First-principles data

α-cristobalite SiO2(101) with 4.9 single silanols per nm², reaction O-Sb(OEt)2* + Sb(SiMe3)3 → O-Sb(OEt)(Sb(SiMe3)2)* + SiMe3(OEt) (ligand swap with a co-reactant; following O-H* + Sb(OEt)3 → O-Sb(OEt)2* + EtOH; the grafted Sb is bonded to one O of the surface), 1.63 nm² cell by rev-vdW-DF2//r²SCAN+rVV10 (remark: not checked against measurements; includes a rearrangement after desorption) => desorption energy of the gaseous product -0.17 eV
(0001) surface of β-Si3N4 terminated by OH (6.0 nm⁻²) and NH (6.0 nm⁻²), etch step (*N)2(*NH)Si(OH) + H2O(g) + H2O(g) → (*N)(*NH)Si(OH)2 + *NH + H2O(g) (H2O breaking the Si-N back bond (to *N), with a second H2O as the proton's relay), 1.50 nm² cell by RPBE//r²SCAN+rVV10 (remark: not checked against measurements; a better way to the gas may need less; the surface is metastable, as it has a lower form) => desorption energy of the gaseous product 0.14 eV